## stepped silicon (001)-(2×1) surface, rebonded SB edge structure, all other surface sites capped by H, reaction SiHCl3(g) → SiCl3* + H* (dissociative adsorption) at the two atoms of the upper terrace's last dimer (bare Si and bare Si), lateral cell area of 4.73 nm²
transition-state theory on HSE06-D3(BJ)//r2SCAN+rVV10 results
remark: r2SCAN+rVV10 missed its lab check on barriers
lg(r/s⁻¹) per free surface site, gas → TS, 1 Torr, 400 °C: 1.6
lg(r/s⁻¹) per free surface site, gas → TS, 1 Torr, 600 °C: 1.6
lg(r/s⁻¹) per free surface site, gas → TS, 1 Torr, 800 °C: 1.6
lg(r/s⁻¹) per free surface site, gas → TS, 1 Torr, 1000 °C: 1.6
log10 k (s⁻¹) for barrier crossing from the adsorbed state, 400 °C: 9.0
log10 k (s⁻¹) for barrier crossing from the adsorbed state, 600 °C: 9.6